Mn4Nb3Ti (space group P4/mmm) by r2SCAN meta-GGA -> colour parameter L* 84, a* coordinate in CIELAB color space -1, CIELAB b* 0.00, colour coordinate C* (CIELAB) 1
CaGa3Mg9 (space group C2/m) by r2SCAN meta-GGA -> colour parameter L* 91, a* coordinate in CIELAB color space 0.00, CIELAB b* 0.00, colour coordinate C* (CIELAB) 0.00
Sr2CaPd3As4 (space group P-4m2) by r2SCAN meta-GGA -> colour parameter L* 63, a* coordinate in CIELAB color space 9, CIELAB b* 5, colour coordinate C* (CIELAB) 10
Ag6Al5Mg (space group Cmmm) by r2SCAN meta-GGA -> colour parameter L* 87, a* coordinate in CIELAB color space 3, CIELAB b* 1, colour coordinate C* (CIELAB) 4
GaPdSm (space group Pnma) by r2SCAN meta-GGA -> colour parameter L* 77, a* coordinate in CIELAB color space 4, CIELAB b* 9, colour coordinate C* (CIELAB) 10
CrNbRuZn (space group F-43m) by r2SCAN meta-GGA -> colour parameter L* 77, a* coordinate in CIELAB color space 4, CIELAB b* -1, colour coordinate C* (CIELAB) 5
AgBi4Y2 (space group P-4m2) by r2SCAN+rVV10 -> colour parameter L* 74, a* coordinate in CIELAB color space 1, CIELAB b* -4, colour coordinate C* (CIELAB) 4
B3Mo3Pt (space group Cmcm) by r2SCAN meta-GGA -> colour parameter L* 82, a* coordinate in CIELAB color space 0.00, CIELAB b* 6, colour coordinate C* (CIELAB) 6
Ge2IrRuY (space group I-4m2) by r2SCAN meta-GGA -> colour parameter L* 72, a* coordinate in CIELAB color space 0.00, CIELAB b* 5, colour coordinate C* (CIELAB) 5
LaFe2Ge2 (space group I4/mmm) by r2SCAN meta-GGA -> colour parameter L* 73, a* coordinate in CIELAB color space 0.00, CIELAB b* 4, colour coordinate C* (CIELAB) 4
RuTaZr (space group Cmcm) by r2SCAN meta-GGA -> colour parameter L* 82, a* coordinate in CIELAB color space 0.00, CIELAB b* 4, colour coordinate C* (CIELAB) 4
In3Mg2Ni (space group Cmcm) by r2SCAN meta-GGA -> colour parameter L* 85, a* coordinate in CIELAB color space 0.00, CIELAB b* -3, colour coordinate C* (CIELAB) 3
In5Mg2Zr (space group I4/mmm) by r2SCAN meta-GGA -> colour parameter L* 87, a* coordinate in CIELAB color space -1, CIELAB b* 1, colour coordinate C* (CIELAB) 2
LaYMg2Ag4 (space group R-3m) by r2SCAN meta-GGA -> colour parameter L* 79, a* coordinate in CIELAB color space 2, CIELAB b* 7, colour coordinate C* (CIELAB) 8
Ga2Zr3 (space group P4/mbm) by r2SCAN meta-GGA -> colour parameter L* 70, a* coordinate in CIELAB color space 0.00, CIELAB b* 1, colour coordinate C* (CIELAB) 1
Au7Pd2 (space group P-31m) by r2SCAN meta-GGA -> colour parameter L* 81, a* coordinate in CIELAB color space 2, CIELAB b* 7, colour coordinate C* (CIELAB) 7
AgBPd2Pt (space group P4/mmm) by r2SCAN meta-GGA -> colour parameter L* 85, a* coordinate in CIELAB color space -4, CIELAB b* 7, colour coordinate C* (CIELAB) 8
B3Ni10Ti (space group Fm-3m) by r2SCAN meta-GGA -> colour parameter L* 81, a* coordinate in CIELAB color space 3, CIELAB b* 5, colour coordinate C* (CIELAB) 6
Ga5Rh4Ru (space group P4/mmm) by r2SCAN meta-GGA -> colour parameter L* 74, a* coordinate in CIELAB color space -1, CIELAB b* 1, colour coordinate C* (CIELAB) 1
Co4PtV (space group P6/mmm) by r2SCAN meta-GGA -> colour parameter L* 83, a* coordinate in CIELAB color space 0.00, CIELAB b* -2, colour coordinate C* (CIELAB) 2
Co6FeZn (space group P-6m2) by r2SCAN meta-GGA -> colour parameter L* 84, a* coordinate in CIELAB color space -1, CIELAB b* -2, colour coordinate C* (CIELAB) 2
Mo2Ir3Zn (space group P4/mmm) by r2SCAN meta-GGA -> colour parameter L* 83, a* coordinate in CIELAB color space 0.00, CIELAB b* -1, colour coordinate C* (CIELAB) 1
CuLaRhY (space group Amm2) by r2SCAN meta-GGA -> colour parameter L* 76, a* coordinate in CIELAB color space 4, CIELAB b* 1, colour coordinate C* (CIELAB) 4
Hf7Sb2As2 (space group Imm2) by r2SCAN meta-GGA -> colour parameter L* 75, a* coordinate in CIELAB color space 2, CIELAB b* 3, colour coordinate C* (CIELAB) 4